Ba4CuMnSi6 [Fmm2, no. 42] / DFT-PBEsol (remark: not the ground state) / isotropic aggregate VP 4.795 km/s / transverse sound velocity vt of the polycrystalline aggregate 2.873 km/s / ΘD (elastic) 325.0 K
AlRe4W [F-43m, no. 216] / MACE-MPA-0 (machine-learned potential) / isotropic aggregate VP 5.139 km/s / transverse sound velocity vt of the polycrystalline aggregate 2.234 km/s / ΘD (elastic) 300.4 K